At the r²SCAN+rVV10 level, orthorhombic WS₄ in Pmmm shows a magnetic moment of 0.00 μB per atom.
According to r²SCAN, KLiPtS3 in Cmcm has a magnetic moment of 0.00 μB per atom.